formula	space group	system	method	surface energy σ [J/m^2]
tantalum tungsten molybdenum silicide (TaWMoSi6)	Fmm2, #42	(100) facet, 9.1 Å thick layer	PET-MAD-S 1.6 (machine-learned potential)	2.20